Simulation summary

Sn3Sr2BaO6 (space group C2), under biaxial strain of -1.2% in the (001) plane by r2SCAN → total energy per atom referenced to zero strain 1.949 meV/atom, mean biaxial stress (tension positive) -1.535 GPa
wurtzite gallium phosphide, -1.6% uniaxial strain parallel to [0001] by MACE-MPA-0 (machine-learned potential) → total energy per atom referenced to zero strain 2.891 meV/atom, σ (uniaxial, tension positive) -2.760 GPa
NiPtMnFe (space group Pmmm), under biaxial strain of +3% in the (001) plane, other dimensions fixed by MACE-MPA-0 (machine-learned potential) → total energy per atom referenced to zero strain 25.58 meV/atom, mean biaxial stress (tension positive) 9.778 GPa
Mg3H4O5 (space group P-3m1), +1% uniaxial strain parallel to [1-100] by SevenNet-l3i5+D3(BJ) (machine-learned potential) → total energy per atom referenced to zero strain 0.405 meV/atom, σ (uniaxial, tension positive) 1.572 GPa
Sn4Ge3Si5 (space group Cm), +2% biaxial strain in the (100) plane by PBEsol → total energy per atom referenced to zero strain 6.493 meV/atom, mean biaxial stress (tension positive) 1.908 GPa
Ni2GeSi (space group P21/m), under biaxial strain of +1% in the (001) plane by MACE-MPA-0 (machine-learned potential) → total energy per atom referenced to zero strain 1.652 meV/atom, mean biaxial stress (tension positive) 2.026 GPa
rhenium ditelluride (ReTe2) (space group Pa-3), under biaxial strain of -1.6% in the (110) plane by CHGNet 0.3.0 (machine-learned potential) → total energy per atom referenced to zero strain 5.150 meV/atom, mean biaxial stress (tension positive) -2.133 GPa
AlGaIn2N4 (space group Pm), under biaxial strain of +3% in the (010) plane by r2SCAN → total energy per atom referenced to zero strain 24.07 meV/atom, mean biaxial stress (tension positive) 9.658 GPa
bismuth selenide (Bi2Se3) (space group Pnma), under biaxial strain of -1.6% in the (010) plane by MACE-MPA-0+D3(BJ) (machine-learned potential) → total energy per atom referenced to zero strain 2.645 meV/atom, mean biaxial stress (tension positive) -0.953 GPa
Ga2AsSb (space group P3m1), under biaxial strain of +3% in the (0001) plane, other dimensions fixed by PET-OMAD-S (machine-learned potential) → total energy per atom referenced to zero strain 17.69 meV/atom, mean biaxial stress (tension positive) 3.484 GPa
AlGa3Sb2As2 (space group Pmm2), under biaxial strain of +1% in the (100) plane by PET-OMat-S (machine-learned potential) → total energy per atom referenced to zero strain 1.747 meV/atom, mean biaxial stress (tension positive) 1.055 GPa
zinc-blende mercury selenide, under biaxial strain of -1.2% in the (001) plane by PET-OMat-S (machine-learned potential) → total energy per atom referenced to zero strain 1.032 meV/atom, mean biaxial stress (tension positive) -0.455 GPa
tantalum arsenide (TaAs) (space group I41md), under biaxial strain of -1.5% in the (110) plane by PET-OMat-S (machine-learned potential) → total energy per atom referenced to zero strain 10.70 meV/atom, mean biaxial stress (tension positive) -6.587 GPa
GeSi3O8 (space group C2/m), under biaxial strain of -0.8% in the (001) plane by PBEsol → total energy per atom referenced to zero strain 1.782 meV/atom, mean biaxial stress (tension positive) -4.008 GPa
AuCu2Ag (space group P3m1), under biaxial strain of -1.2% in the (10-10) plane by EAM (force field) → total energy per atom referenced to zero strain 1.985 meV/atom, mean biaxial stress (tension positive) -1.812 GPa
Co2Fe5 (space group Fmmm), under biaxial strain of +2.4% in the (001) plane by PET-OMat-S (machine-learned potential) → total energy per atom referenced to zero strain 11.87 meV/atom, mean biaxial stress (tension positive) 6.668 GPa
RuTiSr2O6 (space group P4/mmm), +3% shear, axes [100] and [001] by MACE-MPA-0 (machine-learned potential) → total energy per atom referenced to zero strain 2.461 meV/atom, τ_shear 2.127 GPa
Ru2NbTi (space group P4/mmm), -2.25% uniaxial strain parallel to [110] by PET-OMat-S (machine-learned potential) → total energy per atom referenced to zero strain 4.799 meV/atom, σ (uniaxial, tension positive) -4.403 GPa
VMn2SbTe5, free-standing 2D crystal, biaxially strained in plane by +3% by PET-OMat-S (machine-learned potential) → total energy per atom referenced to zero strain 10.12 meV/atom, mean in-plane stress (σxx + σyy)/2 (negative in compression) 3.222 N/m
AgCrS2 (space group R3m), -1.5% uniaxial strain along [1-100] by SevenNet-0 (machine-learned potential) → total energy per atom referenced to zero strain 0.824 meV/atom, σ (uniaxial, tension positive) -0.951 GPa
Al4Ni15Ti (space group P4/mmm), under biaxial strain of +1.5% in the (110) plane, other dimensions fixed by PET-OMat-S (machine-learned potential) → total energy per atom referenced to zero strain 6.606 meV/atom, mean biaxial stress (tension positive) 6.083 GPa
Ag6Mo (space group Fm-3m), -1.5% uniaxial strain parallel to [111] by EAM (force field) → total energy per atom referenced to zero strain 1.702 meV/atom, σ (uniaxial, tension positive) -1.924 GPa
C40 chromium disilicide, under biaxial strain of -2.25% in the (0001) plane by SevenNet-0 (machine-learned potential) → total energy per atom referenced to zero strain 11.66 meV/atom, mean biaxial stress (tension positive) -7.523 GPa
In2TeSe, free-standing 2D crystal, uniaxial strain of +1% in the sheet plane, transverse to the shortest primitive vector by PBEsol → total energy per atom referenced to zero strain 0.519 meV/atom, uniaxial membrane stress (negative in compression) 0.450 N/m
CoCuAl3 (space group P3m1), +1% biaxial strain in the (11-20) plane by CHGNet 0.3.0 (machine-learned potential) → total energy per atom referenced to zero strain 1.006 meV/atom, mean biaxial stress (tension positive) 1.127 GPa
cubic perovskite strontium titanate, under biaxial strain of +1.6% in the (001) plane, other dimensions fixed by PET-OMAD-S (machine-learned potential) → total energy per atom referenced to zero strain 7.594 meV/atom, mean biaxial stress (tension positive) 6.217 GPa
hcp Al (space group P63/mmc), -2.4% biaxial strain in the (0001) plane by SevenNet-l3i5 (machine-learned potential) → total energy per atom referenced to zero strain 8.415 meV/atom, mean biaxial stress (tension positive) -3.878 GPa
BiNbLi2O6 (space group R-3), under biaxial strain of +2.4% in the (0001) plane, other dimensions fixed by PBEsol → total energy per atom referenced to zero strain 9.953 meV/atom, mean biaxial stress (tension positive) 6.144 GPa
Cd2SeS (space group P-4m2), +1% uniaxial strain along [100] by Stillinger-Weber (force field) → total energy per atom referenced to zero strain 0.737 meV/atom, σ (uniaxial, tension positive) 0.899 GPa
W4S3Se5 (space group Cm), -1.5% uniaxial strain parallel to [010] by PBE+D3(BJ) → total energy per atom referenced to zero strain 3.058 meV/atom, σ (uniaxial, tension positive) -3.375 GPa
Ti8Si5Ge3 (space group P2/m), +2% uniaxial strain parallel to [001] by PET-OMAD-S (machine-learned potential) (remark: doubtful) → total energy per atom referenced to zero strain 3.369 meV/atom, σ (uniaxial, tension positive) 3.727 GPa
Co4GeSi3 (space group R3), +1.5% uniaxial strain parallel to [0001] by PBEsol → total energy per atom referenced to zero strain 2.141 meV/atom, σ (uniaxial, tension positive) 4.267 GPa